First-principles data

The reaction SbH3(g) → SbH2* + H* (dissociative adsorption) at two bonded surface atoms (bare Si and bare Si) on otherwise H-covered Si(110) (1.25 nm² cell) was studied in r2SCAN+rVV10, where its transition-state interatomic distance of the Sb–Si bond made in the reaction equals 3.11 Å, its transition-state interatomic distance of the H–Si bond made in the reaction equals 1.62 Å, its TS bond length of the Sb–H bond that is cleaved equals 1.96 Å and its lower limit of the transition-state imaginary frequency equals 95 1/cm.